Q: What does LAK on r2SCAN geometries give for a Ga atom (bonded to 4 O; 3.84 Å from the defect) at an O vacancy (charge +2; the missing O was bonded to 1 In, 2 Ga and 1 Zn; nearest metals In at 1.9 Å, Ga at 2.2 Å, Zn at 2.2 Å, Ga at 2.3 Å and Zn at 2.9 Å) in amorphous In-Ga-Zn-O (In:Ga:Zn = 2:1:1) (remark: such values missed their lab check; a learned potential made the glass)?
A: The nuclear quadrupole coupling constant C_Q of ⁷¹Ga is 22.7 MHz.

Q: What does HSE06 on r2SCAN geometries give for a Ga atom (bonded to 5 O; 4.00 Å from the defect) at an O vacancy (charge 0; the missing O was bonded to 1 In and 2 Ga; nearest metals In at 1.3 Å, Ga at 1.6 Å, In at 3.5 Å, Ga at 3.5 Å and Ga at 3.5 Å) in amorphous oxide of In and Ga in the atomic ratio 1:1 (remark: such values missed their lab check; a learned potential made the glass; includes a lasting rearrangement of the glass)?
A: The nuclear quadrupole coupling constant C_Q of ⁷¹Ga is -15.5 MHz.

Task: estimate the LAK on r2SCAN geometries result for a Ga atom (bonded to 4 O at 1.82 to 1.89 Å) in amorphous oxide of Ga and Zn in the atomic ratio 2:1 (quenched sample no. 8, free of defects) (remark: such values missed their lab check; a learned potential made the glass).
Answer: nuclear quadrupole coupling constant C_Q of ⁷¹Ga 17.7 MHz

Task: estimate the LAK on r2SCAN geometries result for a Ga atom (bonded to 4 O at 1.81 to 1.89 Å) (the higher in coupling of 2 such) in amorphous In-Ga-Zn-O (In:Ga:Zn = 1:1:4) (quenched sample no. 5, free of defects) (remark: such values missed their lab check; a learned potential made the glass).
Answer: nuclear quadrupole coupling constant C_Q of ⁷¹Ga 11.8 MHz

Task: estimate the LAK on r2SCAN geometries result for a Ga atom (bonded to 4 O; 3.53 Å from the defect) at an O vacancy (charge +2; the missing O was bonded to 4 In; nearest metals In at 2.2 Å, In at 2.5 Å, In at 2.6 Å, In at 2.7 Å and In at 3.1 Å) in amorphous In-Ga-Zn-O (In:Ga:Zn = 3:1:1) (remark: such values missed their lab check; a learned potential made the glass; the sign means little, as η is near 1).
Answer: nuclear quadrupole coupling constant C_Q of ⁷¹Ga -15.0 MHz

Q: What does DFT (r2SCAN) give for a Ga atom (bonded to 4 O; 4.00 Å from the defect) at interstitial H (charge +1; as a hydroxyl; nearest metals Ga at 2.4 Å, Ga at 2.5 Å, Ga at 3.0 Å, Ga at 3.1 Å and Ga at 3.2 Å) in amorphous Ga2O3 (remark: such values missed their lab check; a learned potential made the glass)?
A: The nuclear quadrupole coupling constant C_Q of ⁷¹Ga is 17.6 MHz and the EFG asymmetry parameter η is 0.41.

Task: estimate the HSE06 on r2SCAN geometries result for a Ga atom (bonded to 4 O; 3.84 Å from the defect) at an O vacancy (charge +2; the missing O was bonded to 4 Zn; nearest metals Zn at 2.2 Å, Zn at 2.5 Å, Zn at 2.6 Å, Ga at 3.3 Å and Ga at 3.6 Å) in amorphous In-Ga-Zn-O (In:Ga:Zn = 1:1:2) (remark: such values missed their lab check; a learned potential made the glass).
Answer: nuclear quadrupole coupling constant C_Q of ⁷¹Ga -13.2 MHz

Task: estimate the DFT (r2SCAN) result for a Ga atom (bonded to 4 O; 3.77 Å from the defect) at an O vacancy (charge +2; the missing O was bonded to 1 In, 1 Ga and 2 Zn; nearest metals Zn at 1.9 Å, Ga at 2.0 Å, Zn at 2.4 Å, In at 2.5 Å and Ga at 3.2 Å) in InGaZnO4 in the amorphous state (remark: such values missed their lab check; a learned potential made the glass).
Answer: nuclear quadrupole coupling constant C_Q of ⁷¹Ga -11.3 MHz and EFG asymmetry parameter η 0.35

Task: estimate the LAK on r2SCAN geometries result for a Ga atom (bonded to 4 O; 3.66 Å from the defect) at interstitial H (charge -1; as H on metal; nearest metals Zn at 1.6 Å, Zn at 1.6 Å, Ga at 2.7 Å, Ga at 3.0 Å and Ga at 3.4 Å) in amorphous oxide of Ga and Zn in the atomic ratio 1:1 (remark: such values missed their lab check; a learned potential made the glass; usually not the lowest form at this charge; includes a lasting rearrangement of the glass).
Answer: nuclear quadrupole coupling constant C_Q of ⁷¹Ga -17.4 MHz

Task: estimate the HSE06 on r2SCAN geometries result for a Ga atom (bonded to 4 O; 3.83 Å from the defect) at an O vacancy (charge +2; the missing O was bonded to 3 Ga; nearest metals Ga at 2.0 Å, Ga at 2.1 Å, Ga at 2.2 Å, In at 3.2 Å and Ga at 3.7 Å) in amorphous oxide of In and Ga in the atomic ratio 1:2 (remark: such values missed their lab check; a learned potential made the glass; includes a lasting rearrangement of the glass).
Answer: nuclear quadrupole coupling constant C_Q of ⁷¹Ga -16.0 MHz

Task: estimate the LAK on r2SCAN geometries result for a Ga atom (bonded to 4 O; 3.57 Å from the defect) at an O vacancy (charge +2; the missing O was bonded to 3 Ga; nearest metals Ga at 1.8 Å, Ga at 1.9 Å, Ga at 2.6 Å, Ga at 3.2 Å and Ga at 3.3 Å) in amorphous oxide of Ga and Zn in the atomic ratio 5:1 (remark: such values missed their lab check; a learned potential made the glass; includes a lasting rearrangement of the glass).
Answer: nuclear quadrupole coupling constant C_Q of ⁷¹Ga 18.5 MHz

Q: What does LAK on r2SCAN geometries give for a Ga atom (bonded to 4 O; 3.90 Å from the defect) at an O vacancy holding one H (charge +1; as H on metal; the missing O was bonded to 1 In, 1 Ga and 1 Zn; nearest metals In at 1.7 Å, Zn at 2.1 Å, Ga at 2.4 Å, In at 3.2 Å and In at 3.4 Å) in amorphous In-Ga-Zn-O (In:Ga:Zn = 2:3:1) (remark: such values missed their lab check; a learned potential made the glass; includes a lasting rearrangement of the glass)?
A: The nuclear quadrupole coupling constant C_Q of ⁷¹Ga is 20.3 MHz.

Task: estimate the r2SCAN with semicore states result for a Ga atom (bonded to 4 O at 1.79 to 1.90 Å) in amorphous In-Ga-Zn-O (In:Ga:Zn = 1:3:2) (quenched sample no. 8, free of defects) (remark: such values missed their lab check; a learned potential made the glass).
Answer: nuclear quadrupole coupling constant C_Q of ⁷¹Ga -23.4 MHz

Q: What does LAK on r2SCAN geometries give for a Ga atom (bonded to 5 O and 1 H; to 6 O without the defect; 2.07 Å from the defect) at an O vacancy holding two H (charge 0; as two H on metals; the missing O was bonded to 3 Ga; nearest metals Ga at 2.0 Å, Ga at 2.1 Å, Ga at 2.5 Å, Ga at 3.4 Å and In at 3.5 Å) in amorphous In-Ga oxide (In:Ga = 1:5) (remark: such values missed their lab check; a learned potential made the glass; the sign means little, as η is near 1)?
A: The nuclear quadrupole coupling constant C_Q of ⁷¹Ga is 10.7 MHz.

Task: estimate the DFT (r2SCAN) result for a Ga atom (bonded to 4 O; 3.82 Å from the defect) at an O vacancy holding one H (charge -1; as H on metal; the missing O was bonded to 2 Ga and 1 Zn; nearest metals Ga at 1.5 Å, Ga at 1.5 Å, Zn at 2.1 Å, Zn at 3.5 Å and Zn at 3.6 Å) in amorphous In-Ga-Zn-O (In:Ga:Zn = 1:4:1) (remark: such values missed their lab check; a learned potential made the glass; metals trap two of the electrons, and in HSE06 such forms are almost never as stable as charge +1).
Answer: nuclear quadrupole coupling constant C_Q of ⁷¹Ga 21.7 MHz and EFG asymmetry parameter η 0.35

Task: estimate the LAK on r2SCAN geometries result for a Ga atom (bonded to 4 O; 3.49 Å from the defect) at an O vacancy (charge 0; the missing O was bonded to 1 Ga and 3 Zn; nearest metals Zn at 1.5 Å, Ga at 1.6 Å, Zn at 2.0 Å, Zn at 2.7 Å and Zn at 3.5 Å) in amorphous In-Ga-Zn-O (In:Ga:Zn = 1:3:6) (remark: such values missed their lab check; a learned potential made the glass).
Answer: nuclear quadrupole coupling constant C_Q of ⁷¹Ga 13.6 MHz